amorphous InGaZnO4, O atom (bonded to 1 In, 1 Ga and 1 Zn; to 2 In, 1 Ga and 1 Zn without the defect; 2.95 Å from the defect) at an O vacancy (charge 0; the missing O was bonded to 2 In and 2 Zn; nearest metals In at 1.4 Å, Zn at 1.8 Å, In at 2.4 Å, Zn at 2.8 Å and In at 3.8 Å) / r2SCAN (remark: such values missed their lab check; a learned potential made the glass) / quadrupole coupling C_Q of ¹⁷O: 4.80 MHz / field-gradient asymmetry η: 0.87